Formula  System  Method  Remark  C_Q (e²qQ/h) of ¹⁷O [MHz]  Asymmetry η$_Q$ of the quadrupole coupling tensor
amorphous InGaZnO4 of low density (5.24 g/cm³)  O atom (bonded to 2 In and 2 Zn; 3.72 Å from the defect) at interstitial H (charge -1; as a hydroxyl; nearest metals Ga at 2.5 Å, Zn at 2.5 Å, In at 2.7 Å, Zn at 3.0 Å and In at 3.1 Å)  r2SCAN  such values missed their lab check; a learned potential made the glass; it may ionize in a larger cell; metals trap two of the electrons, and in HSE06 such forms are almost never as stable as charge +1; includes a lasting rearrangement of the glass  -1.82  0.40